DFT results

- Cu2TlAlSe4 [I-42m]: SevenNet-0 (machine-learned potential) volume per atom 25 Å3/atom
- Hf2B3 [Cmcm]: PBEsol volume per atom 11 Å3/atom
- GeSi5 [P2/c], biaxially strained by +2% in the (001) plane: GFN1-xTB (tight binding) volume per atom 23 Å3/atom
- C4H9NO4Se [Pc], P = 1 GPa: rVV10 volume per atom 9 Å3/atom
- Au2CuP [P4/mmm]: MS0 volume per atom 15 Å3/atom
- Mg2Cd3S4Se [I-4m2]: PBEsol volume per atom 25 Å3/atom
- Co4AsP3S4 [Cm]: r2SCAN volume per atom 14 Å3/atom
- Cd3Zn3S2Te4 [P3m1]: PET-OMat-S (machine-learned potential) volume per atom 30 Å3/atom